First-principles data

Compound	Symmetry	Case	Functional	Remark	Result
Pd$_{5}$Ge$_{2}$Si$_{3}$	C2/m, #12	-	LDA	doubtful: the average over energy may be far from the value at the Fermi level itself, and can even change the other way	DOS within ~0.2 eV of E$_{F}$ 0.331 states/eV per atom
Pb$_{3}$Si	P$\bar{4}$m2, #115	-	r²SCAN	-	DOS within ~0.2 eV of E$_{F}$ 0.217 states/eV per atom; average electron speed at the Fermi level 6.762 10⁵ m/s
Al$_{2}$CuTi$_{3}$	P2/m, #10	+2% biaxial strain in (001), no Poisson relaxation	PBE	-	DOS within ~0.2 eV of E$_{F}$ 1.024 states/eV per atom; DOS spin polarization near E$_{F}$ -7.66 %; largest on-site spin moment 0.387 μB; strain energy E$_{s}$ 10.03 meV atom⁻¹; average in-plane stress (σ$_{xx}$ + σ$_{yy}$)/2 (tensile > 0) 5.064 GPa
WGe$_{2}$	I4/mmm, #139	-	MS2	-	DOS within ~0.2 eV of E$_{F}$ 0.258 states/eV per atom; average electron speed at the Fermi level 4.617 10⁵ m/s
In$_{3}$Ni$_{2}$	P$\bar{3}$m1, #164	at 3 GPa	PBE	-	DOS within ~0.2 eV of E$_{F}$ 0.316 states/eV per atom
Ni$_{3}$PtGe$_{4}$	P4/mmm, #123	-	r²SCAN	-	DOS within ~0.2 eV of E$_{F}$ 0.503 states/eV per atom
Fe$_{2}$AsI	P$\bar{6}$m2, #187	-	PBEsol	-	DOS within ~0.2 eV of E$_{F}$ 1.025 states/eV per atom; average electron speed at the Fermi level 2.061 10⁵ m/s; DOS spin polarization near E$_{F}$ -54.82 %; largest on-site spin moment 1.937 μB
Cd$_{4}$Sb$_{2}$Se	P$\bar{6}$m2, #187	-	LDA	-	DOS within ~0.2 eV of E$_{F}$ 0.159 states/eV per atom
Ta2VN3	P-6	+1.6% uniaxial strain along [1-100], other dimensions held	PBEsol	doubtful	DOS within ~0.2 eV of E$_{F}$ 0.194 states/eV per atom
VScTe$_{4}$	P$\bar{6}$m2, #187	-	LDA	-	DOS within ~0.2 eV of E$_{F}$ 0.591 states/eV per atom; DOS spin polarization near E$_{F}$ -1.19 %; largest on-site spin moment 1.178 μB
MnCu3	Cmmm	-	PW91	not the ground state	DOS within ~0.2 eV of E$_{F}$ 0.464 states/eV per atom; average electron speed at the Fermi level 4.378 10⁵ m/s; DOS spin polarization near E$_{F}$ -30.87 %; largest on-site spin moment 3.251 μB
Co$_{6}$NbTa	P4/mmm, #123	at 12 GPa	PBE	-	DOS within ~0.2 eV of E$_{F}$ 0.916 states/eV per atom